compound, symmetry, system, method, remark, result
C vacancy near the SiO2 interface on both polar faces of 4H-SiC (model 3), -, "5.8 Å into 4H-SiC from interface 2 (C face, (000-1), 4H-SiC/SiO2), site bonded to 4 Si", HSE06, one site in one model; this method missed its lab check, optical transition level for charge +2 → +1 above EV of 4H-SiC 1.99 eV; Franck-Condon relaxation energy in charge state +1 after the vertical transition from +2 0.52 eV; optical transition level for charge +1 → +2 above EV of 4H-SiC 0.82 eV; Franck-Condon relaxation energy in charge state +2 after the vertical transition from +1 0.66 eV; configuration coordinate displacement ΔQ for the +2/+1 transition 2.1 amu^½ Å
"Si–C scission (cluster: Si(OH)3-CH3, model for: low-k OSG, etchant: aq. OH⁻)", -, "1 further explicit water, etchant at 1 mol/L, associative path", ωB97M-V/SMD//B3LYP-D4, "this method missed its lab check; with so few waters the separated reactants lie too high, so the etchant seems too reactive", "G_rel of the reactant complex (RC) at 25 °C, with the infinitely separated reactants set to zero -14.9 kJ/mol; ΔG at 25 °C from the separated reactants to the first transition state (Si–O bond formation with hydrogen transfer) 32.5 kJ/mol; ΔG of the adduct intermediate with respect to the separate reactants at 25 °C 10.1 kJ/mol; ΔG(25 °C) for separated reactants → TS2 (2 H transfers accompanying Si–C cleavage) 94.5 kJ/mol; product-complex free energy at 25 °C, referenced to the free reactants -114.4 kJ/mol"
TiN, "Fm-3m, #225", "[11-2]-oriented open step on the titanium-terminated (111) face, (7 11 9) vicinal, unreconstructed one-layer step, 13.4 Å wide terraces, PBEsol lowest-energy edge termination at midpoint chemical potentials, least-coordinated Ti having 3 neighbours, Δn(N) = +1 per period vs. bulk and terraces", PBEsol, such dipoles came out smaller than the few measured ones, dipole moment per step-edge period μ_step (positive for a work function decrease) 0.885 D
Si-terminated hexagonal MoSi2(10-11) surface with one Si atom 4.5 Å below it replaced by Ir, -, -, RPBE on rescaled rev-vdW-DF2 geometries, the same calculation in rev-vdW-DF2 missed its lab check on pure metals, substitutional energy of Ir at the Si site (μ_Ir and μ_Si from the pure solids) 1.71 eV
alpha-cristobalite SiO2 (101) surface carrying 4.9 × 10¹⁴ single silanols/cm², -, "band of the bend of OH bonded to Si (mixed with the Si-O stretch of OH bonded to Si; motion of the slab's own bonds; the lower in wavenumber of 2 such; 2 modes per cell) at the reacting site after the step Hf-O-H* + HfCl4 → Hf-O-HfCl3* + HCl (earlier: HfCl4 binds at O-H and loses Cl as HCl, then H2O replaces the grafted group's Cl with OH, releasing HCl (three times)), simulation cell of 1.6 nm²", PBEsol, "not checked against measurements; the product may have lower forms; rough, from few k-points", "IIR per cell (in-plane, x + y) 130 km/mol"
Al(CH3)2 adsorbed on Al-terminated RuAl(100) precovered with 1.9 tmm per nm², -, "1.07 nm² cell, tmm: trimethylenemethane", r2SCAN+rVV10//rev-vdW-DF2, the same calculation in rev-vdW-DF2 missed its lab check on clean surfaces, "formation energy with Al(s), CH4(g) and H2(g) as reference states 0.73 eV; change in adsorption energy relative to the clean surface (positive = weaker binding) -0.15 eV"
rutile GeO2, "P42/mnm, #136", "substitutional Nb on the Ge site, total spin moment of 0 μB in the +1 charge state and 1 μB in the 0 charge state", HISS, such values missed their lab check, "vertical photoluminescence energy for electron capture at charge +1 0.80 eV; optical ionization energy (vertical) for electron detrapping from charge 0 2.60 eV; photon energy of vertical emission on hole capture at charge 0, if radiative 2.44 eV; vertical excitation energy from the VBM to the defect level, initial charge state +1 4.24 eV"
C, Fd-3m, "Mg on C's site next to a vacancy of C, charge -1, spin 3/2, about C2h symmetry, nucleus: Mg with 6 C at 2.06 to 2.09 Å, part of the defect, 2.08 Å from the atom with the most spin", HSE06, the ground state is unsure; the isotropic part lacks core polarization, ²⁵Mg HFC principal component Aii (smallest in magnitude) 5.83 MHz; magnesium-25 hyperfine interaction along the principal axis of second-strongest coupling 11.4 MHz; largest-magnitude principal value of the ²⁵Mg hyperfine tensor 11.9 MHz
GaP, F-43m, "recoiling P atom, bonded to 4 Ga, 144-atom cell at 0 K, kicked along [-0.2 -1 -0.57], 29° from pointing at a bonded neighbour, on a line that passes 1.1 Å from the Ga atom 2.1 Å ahead, one trajectory after a recoil of 20.6 eV", r2SCAN molecular dynamics, -, "residual Ga vacancy count 0.00; residual P vacancy count 0.00; number of surviving interstitials, off-site atoms and antisites 2; number of same-species replacements 0.00; final PKA displacement 2.2 angstrom"
monoclinic ZrO2, P21/c, "Se on O's site, on the 4e site with 3 Zr + 1 O neighbours at a mean 2.21 Å", HSE06, a further charge may be stable; a charge may not be stable, lower limit of the stable charge states -2 e
Cu, Fm-3m, "ordered alloy with As on 1 of 16 Cu sites, neutral Cu15As cell of symmetry Im-3m, in tension along [110], other stresses relaxed", PBEsol, not checked against measurements; earlier instabilities weren't tested, ideal tensile strength (first maximum of the true stress) 4.89 GPa; critical engineering strain εc at peak tensile stress 7.5 %; change in ideal tensile strength relative to the pure host -13.8 %
Ni2Al3, P-3m1, "I migration by the interstitial mechanism, at rest I takes a site of Al and pushes that atom out", PBEsol on rescaled r2SCAN geometries, "not checked against measurements; the lowest interstitial has a host atom off its site, which may take a high barrier to reach; in the undisturbed crystal it would dissolve less, bind to vacancies much more strongly and perhaps move faster; reaching this path from the most stable site may cost more", Em along [001] (no ZPE) 1.24 eV; ZPE-corrected migration barrier in the [001] direction (ZPE from r2SCAN) 1.23 eV
sphalerite ZnSe, -, "defect pair of interstitial H and substitutional Li on the Zn site, charge 0, C3v symmetry, local vibrational mode: the 2nd highest of 3, 2-fold degenerate", r²SCAN, the cell may be too small, Δω_harm (H→D at the defect) -4.8 cm-1; harmonic isotopic frequency ratio ω_H/ωD (D substituted for the H atom of the defect) 1.010; harmonic isotope shift for ⁷Li → ⁶Li substitution at the defect Li site 32.5 cm-1
amorphous Ga-Zn oxide (Ga:Zn = 2:1), -, "O atom (bonded to 3 Ga at 1.88 to 1.91 Å), defect-free, quenched sample 8", r²SCAN, such values missed their lab check; a learned potential made the glass, electric quadrupole coupling constant C_Q of the O-17 nucleus 5.30 MHz; quadrupolar asymmetry 0.43
missing arsenic atom near the interface of In0.5Ga0.5As coherently grown on InP(001), -, "d_int = 3.7 Å in In0.5Ga0.5As (interface #1), 1NN shell: 2 Ga, 2 In", HISS, one site in one model; the defect moves or rebonds away from this site; not converged with the cell's size; the same calculation in HSE06 missed its lab check, effective Hubbard correlation energy U of the defect at charge -2 -0.34 eV
H-saturated Si0.5Ge0.5(100)-(2×1) with one H per dimerized surface atom, -, "band of the antisymmetric deformation of CH3 bonded to N (the higher in wavenumber of 2 such; 3 modes per cell) at the reacting site after the step Si-H* + Hf(NEtMe)4 → Si-Hf(NEtMe)3* + HNEtMe, simulation cell of 1.2 nm²", rev-vdW-DF2, one random arrangement of the alloy; the product may have lower forms, intensity-weighted centroid of the harmonic frequencies 1451 cm-1
aqueous cleavage of the Ge-O bond of GeH(GeH3)2-OH (a cluster model of germanium) by F⁻, -, "microsolvated by 3 extra waters, 1 mol/L etchant, associative route", ωB97M-V/C-PCM//B3LYP-D4, this method missed its lab check, Gibbs free energy of activation ΔG‡ at 25 °C for the greatest climb from the reactants or any previously reached minimum 80.7 kJ/mol; log10 of the pseudo-first-order Eyring rate constant per bond in s⁻¹ at 25 °C and 1 mol/L etchant -1.4
clean anatase TiO2(101), -, "F atom (bonded to C; one of 4 alike) of intact adsorbed hexafluorobutadiene, adsorbed at a surface density of 0.86 × 10¹⁴ per cm²", r2SCAN on r2SCAN+rVV10 geometries, "at best metastable, as a reacted form is lower", "initial-state Bader charge of F (no core hole) -0.65 e; Bader charge on F in the core-hole state, including the charge of the hole 0.07 e; increase in the adsorbate's Bader electron population with the core hole (an overestimate of the charge transfer) 0.08; spread of the F 1s initial-state shifts across like atoms (highest minus lowest) 0.11 eV"
θ-Al2O3, C2/m, "Ga on Al's site next to Si on Al's site, charge 0, spin 1/2, on the Al site with 4 O at a mean 1.77 Å and the Al site with 4 O at a mean 1.77 Å, about C1 symmetry, nucleus: O with 1 Si at 1.72 Å and 3 Al at 1.99 to 2.13 Å, 1.72 Å from the atom with the most spin", DD-PBE0 on HSE06 geometries, this charge is never the stable one, isotropic ¹⁷O HFCC -84.1 MHz; electron–nuclear dipolar coupling constant T for ¹⁷O (A∥ = A_iso + 2T) -7.41 MHz; ¹⁷O quadrupolar coupling constant CQ -3.41 MHz; Voronoi spin population of the atom 0.062 electrons
amorphous ternary oxide containing indium and zinc in a mole ratio of 2 to 1, -, "O atom (bonded to 3 In and 1 Zn at 2.04 to 2.41 Å), sample 4, generated by quenching, no defect introduced", HSE06 on r2SCAN geometries, such values missed their lab check; a learned potential made the glass, electric quadrupole coupling constant C_Q of the O-17 nucleus 4.63 MHz
"hydroxylated m-HfO2(-111), OH_t = 2.3 nm⁻² and OH_br = 2.3 nm⁻² (t = terminal, br = bridging)", -, "reaction Fe(CO)5 → Fe(CO)4* + CO (neutral ligand's displacement), surface supercell of 1.31 nm²", rev-vdW-DF2//r2SCAN+rVV10, not checked against measurements, "reactant adsorption energy (negative if bound) -0.63 eV; overall reaction energy, from separated reactants to separated products 0.78 eV; overall reaction energy at the best site found, separated reactants to separated products 0.53 eV; reaction energy to the adsorbed product state, referenced to the separated reactants, before desorption 0.25 eV; E_des of the gaseous product 0.53 eV"
reaction Ir(Me-amd)(CO)2* → Ir(Me-amd)(CO)* + CO* on Ir(111) precovered with 15.5 Zn per nm², -, "1.61 nm² cell, Me-amd: N,N'-dimethylacetamidinate", harmonic transition-state theory on r2SCAN+rVV10//rev-vdW-DF2, "the same calculation in rev-vdW-DF2 missed its lab check on clean surfaces' barriers; may be too fast, as any rise to the separated fragments isn't counted", log10 of the forward rate constant in s⁻¹ at 200 °C 1.6; log10 of the forward rate constant in s⁻¹ at 300 °C 3.7; log10 of the forward rate constant in s⁻¹ at 400 °C 5.1; log10 of the fraction of gas-phase collisions with the surface that lead to reaction at 300 °C -1.0
h-BN, P63/mmc, "Mg on B's site, at the measured lattice, charge 0, spin 1/2, about C1 symmetry, nucleus: N with 2 B at 1.39 to 1.41 Å and 1 Mg at 1.93 Å, 2.72 Å from the atom with the most spin", HSE06, -, Np↑ − Np↓ in the atom's PAW sphere 0.134 electrons
a shorted capacitor of polar (Pca21) Hf0.5Zr0.5O2 (001) between W(110) electrodes, -, "8 cation planes thick, ordered alloy, bcc W strained to fit the film, abrupt single-domain model, polarization counted from cubic fluorite, polarized from bottom to top, with one added O atom between cation planes 7 and 8 from the bottom, one per 79 Å², neutral cell", PBEsol on r2SCAN+rVV10 geometries, not checked against measurements, uncorrected formation energy of the extra O referenced to O2 at 0 K -2.37 eV